DFT results

atomic H adsorbed on β-Si3N4(0001) with 6.0 Si-H and 6.0 NH per nm², surface coverage 0.67 /nm² by r²SCAN+rVV10 (remark: not checked against measurements) → adsorbate binding energy E_b (more negative = stronger binding) -0.13 eV, adsorption energy per half H2 molecule consumed, free H2 as reference 2.20 eV
H-covered GaN(0001), strained by −3.0% in its plane, reaction H* + H* → H2(g) (recombinative desorption) at two neighbouring top atoms (Ga-H and Ga-H), H on three top atoms in four, 0.99 nm² cell by ωB97M-V//r²SCAN+rVV10 (remark: not checked against measurements) → reaction energy to the separated products 2.72 eV, reaction energy ΔE before by-product desorption, products adsorbed 2.47 eV, E_des of the gaseous product 0.25 eV